DFT results

DFT-HSE06 gives Sc on Hf's site next to Sc on Hf's site in monoclinic HfO2 [P21/c] (charge -1, spin 1/2, about C1 symmetry, nucleus: Hf with 7 O at 2.04 to 2.23 Å, 2.21 Å from the atom with the most spin) (remark: this charge is never the stable one; the isotropic part lacks core polarization) a smallest-magnitude principal value of the ¹⁷⁷Hf hyperfine tensor of -15.2 MHz, a ¹⁷⁷Hf A-tensor eigenvalue of intermediate magnitude of -16.0 MHz and a largest-magnitude principal value of the ¹⁷⁷Hf hyperfine tensor of -17.7 MHz. DFT-HSE06 predicts that Co on Hf's site in HfSiO4 [I41/amd] (charge -2, spin 3/2, about Cs symmetry, nucleus: Hf with 8 O at 2.04 to 2.33 Å, 3.5 Å from the atom with the most spin) (remark: hardly checked against measurements for such a metal; the isotropic part lacks core polarization) has a smallest-magnitude principal value of the ¹⁷⁷Hf hyperfine tensor of -0.58 MHz, a ¹⁷⁷Hf A-tensor eigenvalue of intermediate magnitude of -0.74 MHz and a largest-magnitude principal value of the ¹⁷⁷Hf hyperfine tensor of -0.86 MHz. DFT-HSE06 gives the (Al$_{Zr}$ + Al$_{Zr}$) complex in HZO (HfZrO$_4$) [Pc] (polar orthorhombic phase, Hf and Zr in alternate (001) planes, charge -1, spin 1/2, about C1 symmetry, nucleus: Hf with 7 O at 2.06 to 2.33 Å, 3.48 Å from the atom with the most spin) (remark: this charge is never the stable one; the isotropic part lacks core polarization) a smallest-magnitude principal value of the ¹⁷⁷Hf hyperfine tensor of -4.20 MHz, a ¹⁷⁷Hf A-tensor eigenvalue of intermediate magnitude of -4.97 MHz and a largest-magnitude principal value of the ¹⁷⁷Hf hyperfine tensor of -5.09 MHz.